Calculated properties

With LDA, we obtain for rock-salt ScN (Fm-3m) a density of states N(E) averaged over approximately E_F ± 0.2 eV of 0.035 states/eV per atom.
With RPBE, we obtain for TiNbN (P3m1) a density of states N(E) averaged over approximately E_F ± 0.2 eV of 0.308 states/eV per atom and a Fermi velocity averaged over the Fermi surface of 2.910 10⁵ m/s.
Calculations on TiWCuAl (F-43m) with r²SCAN yield a density of states N(E) averaged over approximately E_F ± 0.2 eV of 0.779 states/eV per atom, a Fermi velocity averaged over the Fermi surface of 2.140 10⁵ m/s, a G_VRH of 52.25 GPa, a Young's modulus E in the Hill approximation of 141.6 GPa, a C11 of 206.2 GPa and a C12 of 140.6 GPa.
With BLYP, we obtain for NaCl-type CdTe a density of states N(E) averaged over approximately E_F ± 0.2 eV of 0.453 states/eV per atom, a Fermi velocity averaged over the Fermi surface of 4.935 10⁵ m/s and an E − E_WZ of 185.2 meV/atom.
Calculations on MoTiC2 (R-3m) with SCAN yield a density of states N(E) averaged over approximately E_F ± 0.2 eV of 0.316 states/eV per atom and a Fermi velocity averaged over the Fermi surface of 5.471 10⁵ m/s.
Calculations on zinc-blende Sn0.5Ge0.5 (+1.6% equibiaxial strain in (001)) with LDA yield a density of states N(E) averaged over approximately E_F ± 0.2 eV of 0.072 states/eV per atom.
With LDA, we obtain for NiAs-type LaI a density of states N(E) averaged over approximately E_F ± 0.2 eV of 0.405 states/eV per atom and a Fermi velocity averaged over the Fermi surface of 4.090 10⁵ m/s.
With PBE+rVV10L, we obtain for LaGa2 (P6/mmm) a density of states N(E) averaged over approximately E_F ± 0.2 eV of 0.535 states/eV per atom and a Fermi velocity averaged over the Fermi surface of 4.697 10⁵ m/s.
Calculations on delta-Al3Ni2 (P-3m1) (+1% uniaxial strain along [0001]) with PW91 yield a density of states N(E) averaged over approximately E_F ± 0.2 eV of 0.270 states/eV per atom and a uniaxial tensile stress (negative in compression) of 2.611 GPa.
With r²SCAN, we obtain for tetragonal CsO2 (I4/mmm) (+2% equibiaxial strain in (110)) a density of states N(E) averaged over approximately E_F ± 0.2 eV of 2.242 states/eV per atom, a Fermi velocity averaged over the Fermi surface of 0.846 10⁵ m/s, a free-carrier plasma energy averaged over all directions of 1.686 eV, a (ρλ)_avg over directions of 14.77 10⁻¹⁶ Ω m², an E_strain of 3.564 meV/atom and a mean biaxial stress (tension positive) of 1.016 GPa.
Calculations on ReGa2 (P63/mmc) with LDA yield a density of states N(E) averaged over approximately E_F ± 0.2 eV of 0.340 states/eV per atom.
With WC, we obtain for hcp Re (P63/mmc) a density of states N(E) averaged over approximately E_F ± 0.2 eV of 0.783 states/eV per atom and a Fermi velocity averaged over the Fermi surface of 5.188 10⁵ m/s.
With SCAN, we obtain for B2 NiGa (Pm-3m) a density of states N(E) averaged over approximately E_F ± 0.2 eV of 0.412 states/eV per atom and a Fermi velocity averaged over the Fermi surface of 7.203 10⁵ m/s.
With r²SCAN, we obtain for YAg2B2C (I4/mmm) a density of states N(E) averaged over approximately E_F ± 0.2 eV of 0.244 states/eV per atom, a G_VRH of 53.02 GPa, a Young's modulus E in the Hill approximation of 141.1 GPa, a C11 of 204.3 GPa, a C12 of 127.2 GPa and a C13 of 83.17 GPa.
With MS2, we obtain for NbC (Pm-3m) (on the lattice of NbO) a density of states N(E) averaged over approximately E_F ± 0.2 eV of 0.927 states/eV per atom.
With GGA-PBEsol, we obtain for CaC2-type YC2 (+1.5% [001]/[100] shear strain) a density of states N(E) averaged over approximately E_F ± 0.2 eV of 0.255 states/eV per atom, a Fermi velocity averaged over the Fermi surface of 9.379 10⁵ m/s, a free-carrier plasma energy averaged over all directions of 7.074 eV, a (ρλ)_avg over directions of 10.09 10⁻¹⁶ Ω m², an E_strain of 0.016 meV/atom and a shear stress τ of 0.051 GPa.
Calculations on TiW7 (Im-3m) with r²SCAN (remark: doubtful) yield a density of states N(E) averaged over approximately E_F ± 0.2 eV of 0.361 states/eV per atom.
With PW91, we obtain for B20 PtAl (pressure: 1.5 GPa) a density of states N(E) averaged over approximately E_F ± 0.2 eV of 0.180 states/eV per atom.
With WC, we obtain for Hf2ZrCN2 (P3m1) a density of states N(E) averaged over approximately E_F ± 0.2 eV of 0.275 states/eV per atom.
Calculations on NbMoN2 (Pmm2) (lattice fixed to that of WMoN2) with GGA-PBEsol yield a density of states N(E) averaged over approximately E_F ± 0.2 eV of 0.375 states/eV per atom, a Fermi velocity averaged over the Fermi surface of 4.907 10⁵ m/s, a free-carrier plasma energy averaged over all directions of 5.223 eV and a (ρλ)_avg over directions of 10.04 10⁻¹⁶ Ω m².
With GGA-PBE, we obtain for LuAuGe (P63mc) (remark: doubtful) a density of states N(E) averaged over approximately E_F ± 0.2 eV of 0.153 states/eV per atom.
Calculations on NbRu2Al (Fm-3m) (at 6 GPa) with GGA-PBEsol yield a density of states N(E) averaged over approximately E_F ± 0.2 eV of 0.087 states/eV per atom, a G_VRH of 134.3 GPa, a Young's modulus E in the Hill approximation of 346.7 GPa, a C11 of 467.0 GPa, a C12 of 181.5 GPa and a C44 of 128.9 GPa.
With GGA-PBEsol, we obtain for gamma-VH2 a density of states N(E) averaged over approximately E_F ± 0.2 eV of 0.456 states/eV per atom, a Fermi velocity averaged over the Fermi surface of 3.523 10⁵ m/s, a G_VRH of 96.17 GPa, a Young's modulus E in the Hill approximation of 247.0 GPa, a C11 of 310.7 GPa and a C12 of 130.8 GPa.
With r²SCAN, we obtain for TiTa2C3 (I4/mmm) a density of states N(E) averaged over approximately E_F ± 0.2 eV of 0.302 states/eV per atom, a free-carrier plasma energy averaged over all directions of 6.765 eV, a free-carrier plasma energy in the ab plane of 6.848 eV, a c-axis unscreened plasma energy of 6.596 eV, a (ρλ)_avg over directions of 8.738 10⁻¹⁶ Ω m² and a product of resistivity and electron mean free path in the ab plane of 8.790 10⁻¹⁶ Ω m².